Calculations on α-lithium iridate with r2SCAN meta-GGA yield a formation enthalpy of -1.6 eV atom⁻¹.